First-principles data

| formula | space group | method | result |
|---|---|---|---|
| O2SnV | R-3m, #166 | SCAN | density of states within about 0.4 eV of the Fermi level 0.305 states/eV per atom; spin polarisation near the Fermi level 70.77 %; largest spin moment on one atom 1.832 μB |
| AlPd3 | P4/mbm, #127 | optB88-vdW | density of states within about 0.4 eV of the Fermi level 0.590 states/eV per atom |